Simulation summary

RuPdZn6 (Fm-3m, #225)
functional: r²SCAN
magnetic moment: 0.00 Bohr magnetons per atom

Ba32Y15CuO48F16 (Cm, #8)
functional: r²SCAN
magnetic moment: 0.02 Bohr magnetons per atom

Ru3BeO (P3m1, #156)
functional: r²SCAN
magnetic moment: 0.00 Bohr magnetons per atom

Sr5Pt2CuAgSb4Cl2 (P2/m, #10)
functional: r²SCAN+rVV10
magnetic moment: 0.00 Bohr magnetons per atom

Zr2S (Pnma, #62)
functional: r²SCAN+rVV10
magnetic moment: 0.00 Bohr magnetons per atom

Ca2ScRhO6 (P21/c, #14)
functional: r²SCAN
magnetic moment: 0.20 Bohr magnetons per atom

LaBi3O6 (Ia-3)
functional: r²SCAN
magnetic moment: 0.00 Bohr magnetons per atom

RbGd2H2S2 (R-3m)
functional: r²SCAN
remark: the magnetic order is undecided
magnetic moment: 2.11 Bohr magnetons per atom

Cu3Sn4I (C2/m, #12)
functional: r²SCAN+rVV10
magnetic moment: 0.00 Bohr magnetons per atom

Li3NbO4 (Pmn21, #31)
functional: r²SCAN
magnetic moment: 0.00 Bohr magnetons per atom

CaIr2Sn (Cmcm, #63)
functional: r²SCAN
magnetic moment: 0.00 Bohr magnetons per atom

NaTaSe2 (R3m, #160)
functional: r²SCAN+rVV10
magnetic moment: 0.00 Bohr magnetons per atom

CsCa4Ta4VO16 (P21/c, #14)
functional: r²SCAN
magnetic moment: 0.00 Bohr magnetons per atom

Ta2WMo2O14 (C2/m, #12)
functional: r²SCAN+rVV10
magnetic moment: 0.00 Bohr magnetons per atom

Ti3W4C7 (P3m1)
functional: r²SCAN
magnetic moment: 0.00 Bohr magnetons per atom

Cs16Ag7In8BrCl48 (I4/mmm)
functional: HSEsol
magnetic moment: 0.00 Bohr magnetons per atom

Zr4CuP5 (P2/m, #10)
functional: r²SCAN
magnetic moment: 0.00 Bohr magnetons per atom

SnS2 (Fd-3m, #227)
functional: r²SCAN+rVV10
magnetic moment: 0.00 Bohr magnetons per atom

Mg16Hf15CrB64 (P6/mmm, #191)
functional: r²SCAN
remark: the magnetic order is undecided
magnetic moment: 0.01 Bohr magnetons per atom

Hf2As (Pnnm, #58)
functional: r²SCAN
magnetic moment: 0.00 Bohr magnetons per atom

Ni12Cu2Al13Ge2 (P4/m, #83)
functional: r²SCAN
magnetic moment: 0.00 Bohr magnetons per atom

Sr16BeCr7W8O48 (C2, #5)
functional: r²SCAN+U
magnetic moment: 0.17 Bohr magnetons per atom

YB3O6 (P21, #4)
functional: r²SCAN
magnetic moment: 0.00 Bohr magnetons per atom

B2CS (I-42d, #122)
functional: HSE
magnetic moment: 0.00 Bohr magnetons per atom

NaSr2Th2Os6Si6 (I4/mmm, #139)
functional: r²SCAN
magnetic moment: 0.00 Bohr magnetons per atom

Ba2GaTaO6 (P63mc, #186)
functional: r²SCAN
magnetic moment: 0.00 Bohr magnetons per atom

CaMgB4C4 (P4/nbm)
functional: r²SCAN+rVV10
magnetic moment: 0.00 Bohr magnetons per atom

chalcopyrite MgSiP2 (I-42d)
functional: HSEsol
magnetic moment: 0.00 Bohr magnetons per atom

Fe2Rh3Zn (P-3m1, #164)
functional: r²SCAN
magnetic moment: 1.51 Bohr magnetons per atom

ScGa7N8 (Cm)
functional: r²SCAN
magnetic moment: 0.00 Bohr magnetons per atom

InAlAs2 (P-4m2)
functional: r²SCAN
magnetic moment: 0.00 Bohr magnetons per atom

MoFe6Sb4 (I4mm, #107)
functional: r²SCAN
magnetic moment: 1.47 Bohr magnetons per atom